Calculated properties

We ran r²SCAN on Mg2SnZrO6 (magnesium tin zirconium oxide) in I4/m, no. 87 (remark: doubtful) and found that its hole mass (harmonic mean over directions) is 1.548 m_e.

We ran GGA-PBEsol on Sc3Al2N5 (scandium aluminum nitride) in C2/m, no. 12 and found that its hole mass (harmonic mean over directions) is 0.420 m_e.

When In6AlGaN8 (indium aluminum gallium nitride) in Cm, no. 8 is calculated with MS2, the hole mass (harmonic mean over directions) is 0.135 m_e.

When Cd2Sn2AsP3 in C2, no. 5 is calculated with r²SCAN, the hole mass (harmonic mean over directions) is 0.119 m_e and the energy of mixing from CdSnP2 and CdSnAs2 in the I-42d structure is 2.480 meV/atom.

We ran PBE+D3(BJ)+SOC on Cs2TeSe4 in C2/m, no. 12 (remark: doubtful) and found that its hole mass (harmonic mean over directions) is 0.749 m_e.

We ran GGA-PBEsol on InAl2GaO6 (indium aluminum gallium oxide) in R3, no. 146 (remark: doubtful) and found that its hole mass (harmonic mean over directions) is 1.877 m_e.

When Mg2SnSiN4 in Pc, no. 7 is calculated with GGA-PBEsol (remark: doubtful), the hole mass (harmonic mean over directions) is 1.948 m_e.

We ran r²SCAN+D3(BJ) on Ge3Si3P4As2 in Cm, no. 8 and found that its hole mass (harmonic mean over directions) is 0.321 m_e.

We ran PW91 on Mg2InGa3O8 (magnesium indium gallium oxide) in R-3m, no. 166 (remark: doubtful) and found that its hole mass (harmonic mean over directions) is 1.663 m_e.

When an atomically thin sheet of InGaSeTe in R3m, no. 160 (layer count 3) is calculated with r²SCAN+D3(BJ), the hole mass (harmonic mean over directions) is 2.022 m_e.

We ran PBE+U on ZrHf2GeO8 in Pmm2, no. 25 and found that its hole mass (harmonic mean over directions) is 2.977 m_e.

We ran LDA on W2CrMoO12 (tungsten chromium molybdenum oxide) in Cm, no. 8 (remark: doubtful) and found that its hole mass (harmonic mean over directions) is 1.657 m_e.